Computed values

| compound | case | method | remark | adsorption energy (negative if bound) [eV] | change in adsorption energy from the clean surface (positive if weaker) [eV] |
|---|---|---|---|---|---|
| chd adsorbed on Mo(110) precovered with 5.3 I per nm² | 1.12 nm² cell, chd: 1,3-cyclohexadiene | optB88-vdW//rev-vdW-DF2 | the same calculation in rev-vdW-DF2 missed its lab check on clean surfaces; the layer rearranges into a higher form than its reference, and a lower one may exist | -0.19 | 2.26 |